Within r2SCAN meta-GGA, IrGe2 in I4/mcm is found to have an average QTAIM atomic volume of Ir of 18.5 Å^3 and an average QTAIM atomic volume of Ge of 14.6 Å^3. BiCuBa in P-6m2 was studied in r2SCAN+rVV10, where its average QTAIM atomic volume of Ba equals 29.1 Å^3, its average QTAIM atomic volume of Cu equals 22.3 Å^3 and its average QTAIM atomic volume of Bi equals 39.5 Å^3. Within r2SCAN meta-GGA, Pd3Au2Zn2 in R-3m is found to have an average QTAIM atomic volume of Pd of 16.0 Å^3, an average QTAIM atomic volume of Au of 20.7 Å^3 and an average QTAIM atomic volume of Zn of 11.8 Å^3. Within r2SCAN meta-GGA, Al4ZnAg3Sr2 in P-4m2 is found to have an average QTAIM atomic volume of Sr of 19.4 Å^3, an average QTAIM atomic volume of Ag of 30.6 Å^3, an average QTAIM atomic volume of Zn of 22.9 Å^3 and an average QTAIM atomic volume of Al of 15.8 Å^3. Sn3Pd2La3 in Cmcm was studied in r2SCAN meta-GGA, where its average QTAIM atomic volume of La equals 24.2 Å^3, its average QTAIM atomic volume of Pd equals 25.3 Å^3 and its average QTAIM atomic volume of Sn equals 29.9 Å^3. Within r2SCAN meta-GGA, NbBa3NaO6 in R-3c is found to have an average QTAIM atomic volume of Na of 8.6 Å^3, an average QTAIM atomic volume of Ba of 24.1 Å^3, an average QTAIM atomic volume of Nb of 8.9 Å^3 and an average QTAIM atomic volume of O of 15.4 Å^3. Within r2SCAN meta-GGA, Ga3IrSc6 in P2_1/m is found to have an average QTAIM atomic volume of Sc of 12.6 Å^3, an average QTAIM atomic volume of Ir of 32.6 Å^3 and an average QTAIM atomic volume of Ga of 28.1 Å^3. Cu2LiCs3Br8 in C2/m was studied in r2SCAN+U+rVV10, where its average QTAIM atomic volume of Cs equals 39.1 Å^3, its average QTAIM atomic volume of Li equals 4.0 Å^3, its average QTAIM atomic volume of Cu equals 14.2 Å^3 and its average QTAIM atomic volume of Br equals 39.7 Å^3. C7H5MgNO5 in P21/c was studied in r2SCAN+rVV10, where its average QTAIM atomic volume of N equals 13.3 Å^3, its average QTAIM atomic volume of H equals 4.2 Å^3, its average QTAIM atomic volume of Mg equals 4.7 Å^3, its average QTAIM atomic volume of C equals 8.4 Å^3 and its average QTAIM atomic volume of O equals 16.8 Å^3. Within r2SCAN meta-GGA, Rh2ZrSb in P63/mmc is found to have an average QTAIM atomic volume of Rh of 18.9 Å^3, an average QTAIM atomic volume of Zr of 13.9 Å^3 and an average QTAIM atomic volume of Sb of 19.7 Å^3. Within r2SCAN meta-GGA, Rh2La3Ca2 in C2/m is found to have an average QTAIM atomic volume of Ca of 18.8 Å^3, an average QTAIM atomic volume of La of 33.5 Å^3 and an average QTAIM atomic volume of Rh of 37.5 Å^3. In3Ni12V in P4/mmm was studied in r2SCAN meta-GGA, where its average QTAIM atomic volume of V equals 9.2 Å^3, its average QTAIM atomic volume of Ni equals 11.9 Å^3 and its average QTAIM atomic volume of In equals 14.0 Å^3.